Calculated properties

| formula | functional | remark | thermochemical threshold E_th(0 K) [eV] |
|---|---|---|---|
| the gas-phase dissociative ionization e⁻ + Mg(OMe)2 → Mg(OMe)⁺ + OCH3 + 2 e⁻ | B2GP-PLYP-D3(BJ)//ωB97X-D3(BJ) | not checked against measurements | 11.43 |
| gas-phase dissociative ionization e⁻ + TiEtCl3 → TiCl3⁺ + C2H5 + 2 e⁻ | CCSD(T)//ωB97X-D3(BJ) | not checked against measurements; some of this molecule's thresholds have a large triples correction | 11.16 |